Calculated properties

crystal & space group & system & functional & remark & result \\
\hline
Ni₃Co₂Fe₃ & P-4m2, tetragonal & - & DFT (PBE) & - & mean density of states in a window of roughly ±0.2 eV centred on EF 0.740 states/eV per atom; spin polarization near the Fermi level -52.62 %; maximum local spin moment 2.613 μ_B \\
Nb2Ru3Co3 & P-4m2 & +1% uniaxial strain along [100] & DFT (PBE) & - & mean density of states in a window of roughly ±0.2 eV centred on EF 1.061 states/eV per atom \\
FeSi & P6₃/mmc, hexagonal & - & RPBE & - & mean density of states in a window of roughly ±0.2 eV centred on EF 0.996 states/eV per atom; average band velocity magnitude at EF 2.842 10⁵ m/s; spin polarization near the Fermi level -53.76 %; maximum local spin moment 1.752 μ_B; energy difference ΔE with respect to the P213 phase 695.9 meV per atom \\
VBiTe₄ & P-6m2, hexagonal & - & DFT (LDA) & - & mean density of states in a window of roughly ±0.2 eV centred on EF 0.621 states/eV per atom; spin polarization near the Fermi level -26.03 %; maximum local spin moment 0.989 μ_B \\
V3Fe3Co2 & P-4m2 & - & DFT (PBEsol) & - & mean density of states in a window of roughly ±0.2 eV centred on EF 0.884 states/eV per atom; spin polarization near the Fermi level 6.45 %; maximum local spin moment 2.265 μ_B \\
Co2CO & P-6m2 & on the lattice of Cr2CO & WC & - & mean density of states in a window of roughly ±0.2 eV centred on EF 0.962 states/eV per atom; average band velocity magnitude at EF 1.750 10⁵ m/s; spin polarization near the Fermi level -83.35 %; maximum local spin moment 0.988 μ_B \\
MoVN₂ & P-6m2, hexagonal & - & DFT (r2SCAN) & - & mean density of states in a window of roughly ±0.2 eV centred on EF 0.537 states/eV per atom \\
In₂Au & P-3m1, trigonal & - & DFT (PBE) & - & mean density of states in a window of roughly ±0.2 eV centred on EF 0.369 states/eV per atom; average band velocity magnitude at EF 10.94 10⁵ m/s; VRH shear modulus G 12.40 GPa; E_Hill 34.12 GPa; elastic stiffness c11 52.08 GPa; elastic stiffness c12 32.21 GPa \\
rock-salt TaC & Fm-3m, cubic & - & DFT (LDA) & - & mean density of states in a window of roughly ±0.2 eV centred on EF 0.305 states/eV per atom; average band velocity magnitude at EF 9.843 10⁵ m/s \\
ScP & Fm-3m, cubic & under an applied pressure of 16 GPa & DFT (r2SCAN) & - & mean density of states in a window of roughly ±0.2 eV centred on EF 0.110 states/eV per atom \\
TiS2 & P-3m1 & - & optB88-vdW & doubtful & mean density of states in a window of roughly ±0.2 eV centred on EF 0.128 states/eV per atom \\
Ni₂MnFe & P3m1, trigonal & at the lattice parameters of FePtNi₂ & DFT (PBE) & - & mean density of states in a window of roughly ±0.2 eV centred on EF 0.871 states/eV per atom; average band velocity magnitude at EF 2.870 10⁵ m/s; spin polarization near the Fermi level -45.57 %; maximum local spin moment 3.203 μ_B; intraband plasma frequency ωp (isotropic average) 4.783 eV; Drude ħω_p (ab-plane component) 5.132 eV \\
HfTa2C3 & P-3m1 & - & DFT (PBE) & - & mean density of states in a window of roughly ±0.2 eV centred on EF 0.274 states/eV per atom \\
Co₂SrP₂ & I4/mmm, tetragonal & ε_[001] = -0.8%, uniaxial & DFT (PBE) & - & mean density of states in a window of roughly ±0.2 eV centred on EF 0.678 states/eV per atom; spin polarization near the Fermi level 31.50 %; maximum local spin moment 0.349 μ_B \\
MoNbS₃Se & P3m1, trigonal & - & PBE+D3(BJ) & - & mean density of states in a window of roughly ±0.2 eV centred on EF 0.453 states/eV per atom; intraband plasma frequency ωp (isotropic average) 2.250 eV; Drude ħω_p (ab-plane component) 2.701 eV; c-axis Drude plasma frequency 0.768 eV; mean ρ0 × λ over crystal directions 27.25 10⁻¹⁶ Ω m²; basal-plane resistivity scaling figure of merit (ρ0λ) 19.39 10⁻¹⁶ Ω m² \\
orthorhombic NiSi & Pnma, orthorhombic & +1.5% shear, axes [010] and [100] & DFT (PBE) & - & mean density of states in a window of roughly ±0.2 eV centred on EF 0.265 states/eV per atom \\
RuTa & R-3m, rhombohedral & - & DFT (PBE) & - & mean density of states in a window of roughly ±0.2 eV centred on EF 1.178 states/eV per atom; average band velocity magnitude at EF 4.248 10⁵ m/s \\
As & Pm-3m & - & PBEsol+D3(BJ) & - & mean density of states in a window of roughly ±0.2 eV centred on EF 0.407 states/eV per atom; average band velocity magnitude at EF 16.23 10⁵ m/s; energy difference ΔE with respect to the Cmce phase -3.20 meV per atom \\
fcc Sn & - & ε_[111] = -1.2%, uniaxial & DFT (r2SCAN) & - & mean density of states in a window of roughly ±0.2 eV centred on EF 0.494 states/eV per atom; average band velocity magnitude at EF 15.99 10⁵ m/s \\
RhNiCu & I4mm & - & AM05 & - & mean density of states in a window of roughly ±0.2 eV centred on EF 1.451 states/eV per atom; average band velocity magnitude at EF 2.482 10⁵ m/s; spin polarization near the Fermi level -24.47 %; maximum local spin moment 0.504 μ_B \\
SnAu₂InAg & P3m1, trigonal & under an applied pressure of 4 GPa & DFT (r2SCAN) & - & mean density of states in a window of roughly ±0.2 eV centred on EF 0.296 states/eV per atom \\
ordered Zr₀.₂₅Ti₀.₇₅Si₀.₇₅Ge₀.₂₅ & Pm, monoclinic & biaxial ε∥ = +2.4%, (001) plane & r2SCAN+rVV10 & - & mean density of states in a window of roughly ±0.2 eV centred on EF 0.284 states/eV per atom \\
InCu₂ & P6₃/mmc, hexagonal & at the lattice parameters of Ag₂In & DFT (PBEsol) & - & mean density of states in a window of roughly ±0.2 eV centred on EF 0.288 states/eV per atom \\
Ta₂Nb & P-3m1, trigonal & - & DFT (PBEsol) & - & mean density of states in a window of roughly ±0.2 eV centred on EF 1.296 states/eV per atom; average band velocity magnitude at EF 4.572 10⁵ m/s \\